optB88-vdW//rev-vdW-DF2 run on reaction H2* → 2 H* on Ru(0001) precovered with 1.3 dmbd per nm², 1.59 nm² cell, dmbd: 2,3-dimethylbutadiene (remark: the same calculation in rev-vdW-DF2 missed its lab check on clean surfaces' barriers; the clean surface's cell may differ in width) finished: ΔΔE_TS (covered − clean, each vs. gas phase) = 0.10 eV
rev-vdW-DF2 run on bond-breaking step MoOCl4* → MoOCl3* + chlorine adatom on molybdenum (110) with a preadsorbed NH density of 10.7 nm⁻², 1.12 nm² cell (remark: this method missed its lab check on clean surfaces' barriers; the layer rearranges into a higher form than its reference, and a lower one may exist; the clean surface's value is doubtful) finished: ΔΔE_TS (covered − clean, each vs. gas phase) = 2.92 eV
r2SCAN+rVV10//rev-vdW-DF2 run on the reaction Ni(iPr-amd)2* → Ni(CH3CH(CH2)NC(CH3)NCH(CH3)CH3)(iPr-amd)* + H* on Al/Ni-terminated NiAl(110) precovered with 0.6 iPr-amd per nm², 1.64 nm² cell, iPr-amd: N,N'-diisopropylacetamidinate (remark: the same calculation in rev-vdW-DF2 missed its lab check on clean surfaces' barriers; the clean surface was searched harder than the layer) finished: ΔΔE_TS (covered − clean, each vs. gas phase) = 0.44 eV
RPBE//rev-vdW-DF2 run on the reaction H2O* + O* → 2 OH* on Si-terminated tetragonal MoSi2(112) precovered with 14.5 O per nm², 1.24 nm² cell (remark: the layer has a lower arrangement that the search missed; the surface itself rearranges; the layer rearranges into a lower form than its reference; may include a further rebuilding of the surface) finished: ΔΔE_TS (covered − clean, each vs. gas phase) = -0.16 eV
rev-vdW-DF2 run on HCOOH* dissociation to HCOO* and H* on the Rh(111) surface at a Cp precoverage of 1.9 nm⁻², 1.57 nm² cell (remark: this method missed its lab check on clean surfaces' barriers; the clean surface's cell may differ in width) finished: ΔΔE_TS (covered − clean, each vs. gas phase) = -0.12 eV
optB88-vdW//rev-vdW-DF2 run on the reaction Ir(acac)3* → Ir(CH3C(O)CC(CH3)O)(acac)2* + H* on Ir(111) precovered with 3.7 NH per nm², 1.61 nm² cell, acac: acetylacetonate (remark: the same calculation in rev-vdW-DF2 missed its lab check on clean surfaces' barriers; the layer rearranges into a higher form than its reference, and a lower one may exist; the search may have missed a lower arrangement of the layer; it binds differently on the clean surface) finished: ΔΔE_TS (covered − clean, each vs. gas phase) = 1.10 eV
optB88-vdW//rev-vdW-DF2 run on SiCl4(ads) → SiCl3(ads) + Cl(ads) on TiSi2(111) (C54 phase, Si termination, Si precoverage 8.8 nm⁻²), 1.36 nm² cell (remark: the same calculation in rev-vdW-DF2 missed its lab check on clean surfaces' barriers; DFT didn't follow the whole path; it binds differently on the clean surface) finished: ΔΔE_TS (covered − clean, each vs. gas phase) = -0.02 eV
RPBE//rev-vdW-DF2 run on elementary step SiH2Cl2* → SiH2Cl* + Cl* over Co/Si-terminated CoSi(100) with 20.5 Co adatoms per nm², 1.17 nm² cell (remark: the saddle is mainly another motion than the bond's breaking; it binds differently on the clean surface; further bonds break past the saddle) finished: ΔΔE_TS (covered − clean, each vs. gas phase) = 0.71 eV
r2SCAN+rVV10//rev-vdW-DF2 run on the reaction Al(Me-amd)* → Al* + Me-amd* on Al-terminated θ-CuAl2(001) precovered with 8.2 N per nm², 1.46 nm² cell, Me-amd: N,N'-dimethylacetamidinate (remark: the same calculation in rev-vdW-DF2 missed its lab check on clean surfaces' barriers; the saddle has no imaginary mode on a rigid slab; the surface itself rearranges; the search may have missed a lower arrangement of the layer; may include a further rebuilding of the surface; the barrier may be too low, as DFT didn't follow the whole path; DFT didn't follow the whole path; it binds differently on the clean surface) finished: ΔΔE_TS (covered − clean, each vs. gas phase) = 0.33 eV
RPBE//rev-vdW-DF2 run on the reaction Ti(CH3CH(CH3)O)4* → Ti(CH3CH(CH3)O)3(CH3C(CH3)O)* + H* on Al-terminated Al3Ti(110) precovered with 5.9 CH3 per nm², 1.87 nm² cell (remark: the barrier may be too low, as DFT didn't follow the whole path; it binds differently on the clean surface) finished: ΔΔE_TS (covered − clean, each vs. gas phase) = 4.88 eV